First-principles data

compound, system, theory, remark, result
a shorted capacitor of polar (Pca21) Hf0.5Zr0.5O2 (111) between Ru(0001) electrodes, "6 cation planes thick, ordered alloy, hcp Ru strained to fit the film, abrupt single-domain model, polarization counted from cubic fluorite, with 1/2 F added for each outermost cation at its top interface, polarized away from the top interface", RPBE on r2SCAN+rVV10 geometries, the same calculation in HSE06 missed its lab check, electron Schottky barrier height with polarization pointing away from the interface 1.57 eV; n-type Schottky barrier with polarisation pointing towards the interface 1.84 eV; hole barrier height for polarization directed away from the interface 2.58 eV; hole Schottky barrier height with polarization pointing toward the interface 2.31 eV
wurtzite GaN(0001) film sandwiched between Si-terminated NiSi2(111) electrodes under short-circuit conditions, "8-cation-plane slab, NiSi2 of the fluorite type strained in plane to fit the ferroelectric, abrupt interfaces, no domain walls", LDA on r2SCAN+rVV10 geometries, "the same calculation in HSE06 missed its lab check; carriers spilled into the film in r2SCAN+rVV10, so barriers and fields reflect a pinned band edge, not the interface; in GaN, electron barriers came out too high and hole barriers too low", electron Schottky barrier height with polarization pointing away from the interface -0.29 eV; n-type Schottky barrier with polarisation pointing towards the interface 0.68 eV; hole barrier height for polarization directed away from the interface 2.25 eV; hole Schottky barrier height with polarization pointing toward the interface 1.27 eV
a shorted capacitor of wurtzite Al0.67Sc0.33N (0001) between Co-ended CoAl(001) electrodes, "8 cation planes thick, ordered alloy with zigzag chains of the rarer cation, CsCl-type CoAl strained to fit the film, abrupt single-domain model", RPBE on r2SCAN+rVV10 geometries, the same calculation in HSE06 missed its lab check; sensitive to spin, electron Schottky barrier height with polarization pointing away from the interface 1.44 eV; n-type Schottky barrier with polarisation pointing towards the interface 0.36 eV; hole barrier height for polarization directed away from the interface 1.22 eV; hole Schottky barrier height with polarization pointing toward the interface 2.30 eV
"MFM capacitor at 0 V (ferroelectric: Pca21 HfO2 (111), both electrodes: N-terminated VN (111))", "thickness: 6 cation planes, electrodes: VN (B1) strained to the film, model: abrupt single-domain, P reference: cubic fluorite", spin-polarized r2SCAN+rVV10 on geometries relaxed without spin, the same calculation in HSE06 missed its lab check; the electrode is strained by up to 7.3%; an electrode reconstructed; sensitive to the k-mesh; sensitive to spin, electron Schottky barrier height with polarization pointing away from the interface 1.72 eV; n-type Schottky barrier with polarisation pointing towards the interface 1.85 eV; hole barrier height for polarization directed away from the interface 3.24 eV; hole Schottky barrier height with polarization pointing toward the interface 3.11 eV
wurtzite Al0.67Sc0.33N(0001) capacitor with short-circuited Al(111) electrodes, "8 cation planes thick, ordered alloy with zigzag chains of the rarer cation, fcc Al strained to fit the film, abrupt single-domain model, with 1 N added for each outermost cation at its top interface, polarized toward the top interface", HSE06 band edges on the r2SCAN+rVV10 line-up, "this method missed its lab check; an electrode reconstructed; a band edge is near the Fermi level in r2SCAN+rVV10, so carriers may spill into the film", electron Schottky barrier height with polarization pointing away from the interface 1.05 eV; n-type Schottky barrier with polarisation pointing towards the interface 0.38 eV; hole barrier height for polarization directed away from the interface 3.03 eV; hole Schottky barrier height with polarization pointing toward the interface 3.70 eV
a shorted capacitor of polar (Pca21) Hf0.5Zr0.5O2 (111) between N-ended WN(0001) electrodes, "6 cation planes thick, ordered alloy, NiAs-type WN strained to fit the film, abrupt single-domain model, polarization counted from cubic fluorite", r2SCAN+rVV10, the same calculation in HSE06 missed its lab check; an electrode reconstructed, electron Schottky barrier height with polarization pointing away from the interface 1.82 eV; n-type Schottky barrier with polarisation pointing towards the interface 2.41 eV; hole barrier height for polarization directed away from the interface 2.76 eV; hole Schottky barrier height with polarization pointing toward the interface 2.18 eV
a shorted capacitor of polar (Pca21) Hf0.5Zr0.5O2 (001) between W(110) electrodes, "8 cation planes thick, ordered alloy, bcc W strained to fit the film, abrupt single-domain model, polarization counted from cubic fluorite, with 1 O added for each outermost cation at its top interface, polarized away from the top interface", RPBE on r2SCAN+rVV10 geometries, the same calculation in HSE06 missed its lab check, electron Schottky barrier height with polarization pointing away from the interface 1.87 eV; n-type Schottky barrier with polarisation pointing towards the interface 1.71 eV; hole barrier height for polarization directed away from the interface 2.29 eV; hole Schottky barrier height with polarization pointing toward the interface 2.46 eV
short-circuited capacitor of tetragonal P4mm PbTiO3(001) with Co-terminated CoAl(001) electrodes, "17 cation layers, TiO2-terminated, CsCl-type CoAl strained to match the film, abrupt interfaces, single domain", HSE06 band edges on the r2SCAN+rVV10 line-up, "this method missed its lab check; carriers spilled into the film in r2SCAN+rVV10, so barriers and fields reflect a pinned band edge, not the interface", electron Schottky barrier height with polarization pointing away from the interface 1.38 eV; n-type Schottky barrier with polarisation pointing towards the interface 0.16 eV; hole barrier height for polarization directed away from the interface 1.51 eV; hole Schottky barrier height with polarization pointing toward the interface 2.74 eV
short-circuited metal-ferroelectric-metal capacitor of P4mm BaTiO3(001) with SrO-terminated SrRuO3(001) as the metal, "17 cation planes thick, ending in TiO2, cubic perovskite SrRuO3 strained to fit the film, abrupt single-domain model, with Al in place of all the outermost cations at its top interface, polarized toward the top interface", RPBE on r2SCAN+rVV10 geometries, the same calculation in HSE06 missed its lab check; sensitive to spin, electron Schottky barrier height with polarization pointing away from the interface 1.07 eV; n-type Schottky barrier with polarisation pointing towards the interface 1.04 eV; hole barrier height for polarization directed away from the interface 0.84 eV; hole Schottky barrier height with polarization pointing toward the interface 0.87 eV
Pca2_1 Hf0.5Zr0.5O2(111) ferroelectric capacitor with Au(111) electrodes under short-circuit boundary conditions, "monodomain ordered-alloy ferroelectric 6 cation layers thick, fcc Au constrained to its in-plane lattice, abrupt interfaces, polarization with respect to Fm-3m fluorite", RPBE on r2SCAN+rVV10 geometries, the same calculation in HSE06 missed its lab check; the electrode is strained by up to 7.2%; an electrode reconstructed, electron Schottky barrier height with polarization pointing away from the interface 2.29 eV; n-type Schottky barrier with polarisation pointing towards the interface 1.95 eV; hole barrier height for polarization directed away from the interface 1.86 eV; hole Schottky barrier height with polarization pointing toward the interface 2.20 eV
a shorted capacitor of polar (Pca21) Hf0.5Zr0.5O2 (001) between Ag(111) electrodes, "8 cation planes thick, ordered alloy, fcc Ag strained to fit the film, abrupt single-domain model, polarization counted from cubic fluorite", r2SCAN+rVV10, the same calculation in HSE06 missed its lab check, electron Schottky barrier height with polarization pointing away from the interface 1.85 eV; n-type Schottky barrier with polarisation pointing towards the interface 2.08 eV; hole barrier height for polarization directed away from the interface 2.76 eV; hole Schottky barrier height with polarization pointing toward the interface 2.53 eV
a shorted capacitor of tetragonal (P42/nmc) HfO2 (100) between Mo(110) electrodes, "8 cation planes thick, clamped to the polar phase's lattice, pseudocubic indices, fourfold axis in the plane along the polar phase's long axis, bcc Mo strained to fit the film, abrupt single-domain model", TASK on r2SCAN+rVV10 geometries, the same calculation in HSE06 missed its lab check, average electron Schottky barrier of the top and bottom interfaces 1.85 eV; EF − E_VBM (mean of both interfaces) 4.04 eV
wurtzite AlN(0001) film sandwiched between V-terminated VN(111) electrodes under short-circuit conditions, "MFM stack with abrupt interfaces, single-domain FE of 8 cation layers, rock-salt-phase VN strained to the FE lattice", HSE06 band edges on the r2SCAN+rVV10 line-up, this method missed its lab check; the electrode is strained by up to 5.6%; an electrode reconstructed, electron Schottky barrier height with polarization pointing away from the interface 1.72 eV; n-type Schottky barrier with polarisation pointing towards the interface 3.08 eV; hole barrier height for polarization directed away from the interface 3.99 eV; hole Schottky barrier height with polarization pointing toward the interface 2.63 eV
wurtzite AlN(0001) film sandwiched between Si-terminated CoSi2(111) electrodes under short-circuit conditions, "8-cation-plane slab, CoSi2 of the fluorite type strained in plane to fit the ferroelectric, abrupt interfaces, no domain walls", HSE06 band edges on the r2SCAN+rVV10 line-up, this method missed its lab check; an electrode reconstructed, electron Schottky barrier height with polarization pointing away from the interface 2.06 eV; n-type Schottky barrier with polarisation pointing towards the interface 2.53 eV; hole barrier height for polarization directed away from the interface 3.63 eV; hole Schottky barrier height with polarization pointing toward the interface 3.15 eV
a shorted capacitor of wurtzite AlN (0001) between TiN(110) electrodes, "8 cation planes thick, rock-salt TiN strained to fit the film, abrupt single-domain model", spin-polarized r2SCAN+rVV10 on geometries relaxed without spin, the same calculation in HSE06 missed its lab check; the electrode is strained by up to 6.0%, electron Schottky barrier height with polarization pointing away from the interface 3.55 eV; n-type Schottky barrier with polarisation pointing towards the interface 2.00 eV; hole barrier height for polarization directed away from the interface 1.34 eV; hole Schottky barrier height with polarization pointing toward the interface 2.88 eV
T-phase (P4mm) PbTiO3 (001) layer between two grounded Pt (001) contacts, "16 cation planes thick, ending in TiO2 below and PbO above, fcc Pt strained to fit the film, abrupt single-domain model, polarized toward the top interface", PBEsol on r2SCAN+rVV10 geometries, the same calculation in HSE06 missed its lab check, electron Schottky barrier height with polarization pointing away from the interface 0.79 eV; n-type Schottky barrier with polarisation pointing towards the interface 0.76 eV; hole barrier height for polarization directed away from the interface 0.91 eV; hole Schottky barrier height with polarization pointing toward the interface 0.95 eV
wurtzite AlN(0001) sandwiched between short-circuited Ti-terminated TiB2(0001) electrodes, "8-cation-plane slab, TiB2 in the AlB2 structure epitaxially strained to the slab, atomically abrupt contacts, no domain walls", TASK on r2SCAN+rVV10 geometries, the same calculation in HSE06 missed its lab check, electron Schottky barrier height with polarization pointing away from the interface 1.36 eV; n-type Schottky barrier with polarisation pointing towards the interface 3.42 eV; hole barrier height for polarization directed away from the interface 4.70 eV; hole Schottky barrier height with polarization pointing toward the interface 2.64 eV
(001)-oriented polar orthorhombic HfO2 (space group Pca2_1) between short-circuited boron-terminated TiB2(0001) electrodes, "8-cation-layer monodomain film, abrupt interfaces, AlB2-type TiB2 electrodes strained to match, cubic fluorite as the polarization reference", RPBE on r2SCAN+rVV10 geometries, the same calculation in HSE06 missed its lab check, electron Schottky barrier height with polarization pointing away from the interface 2.31 eV; n-type Schottky barrier with polarisation pointing towards the interface 2.80 eV; hole barrier height for polarization directed away from the interface 2.35 eV; hole Schottky barrier height with polarization pointing toward the interface 1.86 eV
short-circuited TiN(111)/HfO2(100)/TiN(111) heterostructure with Ti-terminated TiN and with HfO2 in the tetragonal P42/nmc phase, "8 cation planes thick, clamped to the polar phase's lattice, pseudocubic indices, fourfold axis in the plane along the polar phase's long axis, rock-salt TiN strained to fit the film, abrupt single-domain model", r2SCAN+rVV10, the same calculation in HSE06 missed its lab check, average electron Schottky barrier of the top and bottom interfaces 0.82 eV; EF − E_VBM (mean of both interfaces) 4.33 eV
short-circuited metal-ferroelectric-metal capacitor of P4mm BaTiO3(001) with SrO-terminated SrVO3(001) as the metal, "17-cation-layer film, TiO2 termination, SrVO3 (cubic perovskite) strained to the film lattice, abrupt monodomain model", PBEsol on r2SCAN+rVV10 geometries, "the same calculation in HSE06 missed its lab check; sensitive to spin; carriers spilled into the film in r2SCAN+rVV10, so barriers and fields reflect a pinned band edge, not the interface", electron Schottky barrier height with polarization pointing away from the interface 0.28 eV; n-type Schottky barrier with polarisation pointing towards the interface -0.26 eV; hole barrier height for polarization directed away from the interface 1.53 eV; hole Schottky barrier height with polarization pointing toward the interface 2.07 eV
a shorted capacitor of wurtzite AlN (0001) between Rh(110) electrodes, "8 cation planes thick, fcc Rh strained to fit the film, abrupt single-domain model", PBEsol with a finer k-mesh on r2SCAN+rVV10 geometries, the same calculation in HSE06 missed its lab check, electron Schottky barrier height with polarization pointing away from the interface 3.03 eV; n-type Schottky barrier with polarisation pointing towards the interface 2.10 eV; hole barrier height for polarization directed away from the interface 1.15 eV; hole Schottky barrier height with polarization pointing toward the interface 2.09 eV
wurtzite GaN(0001) film sandwiched between C-terminated TaC(111) electrodes under short-circuit conditions, "film: 8 cation layers, single domain, electrodes: rock-salt TaC strained to film", PBEsol on r2SCAN+rVV10 geometries, "the same calculation in HSE06 missed its lab check; an interface reacted; in GaN, electron barriers came out too high and hole barriers too low", electron Schottky barrier height with polarization pointing away from the interface 0.45 eV; n-type Schottky barrier with polarisation pointing towards the interface 1.24 eV; hole barrier height for polarization directed away from the interface 1.45 eV; hole Schottky barrier height with polarization pointing toward the interface 0.66 eV
wurtzite Al0.67Sc0.33N(0001) film sandwiched between Al-terminated RuAl(001) electrodes under short-circuit conditions, "8 cation layers thick, ordered alloy with zigzag minority-cation chains, CsCl-type RuAl strained to match the film, abrupt interfaces, single domain", spin-polarized r2SCAN+rVV10 on geometries relaxed without spin, the same calculation in HSE06 missed its lab check; the electrode is strained by up to 5.5%, electron Schottky barrier height with polarization pointing away from the interface 0.78 eV; n-type Schottky barrier with polarisation pointing towards the interface 0.82 eV; hole barrier height for polarization directed away from the interface 2.53 eV; hole Schottky barrier height with polarization pointing toward the interface 2.48 eV
Pca2_1 Hf0.5Zr0.5O2(111) ferroelectric capacitor with Ir(111) electrodes under short-circuit boundary conditions, "monodomain ordered-alloy ferroelectric 8 cation layers thick, fcc Ir constrained to its in-plane lattice, abrupt interfaces, polarization with respect to Fm-3m fluorite", PBEsol with a finer k-mesh on r2SCAN+rVV10 geometries, the same calculation in HSE06 missed its lab check, electron Schottky barrier height with polarization pointing away from the interface 1.86 eV; n-type Schottky barrier with polarisation pointing towards the interface 1.98 eV; hole barrier height for polarization directed away from the interface 2.15 eV; hole Schottky barrier height with polarization pointing toward the interface 2.03 eV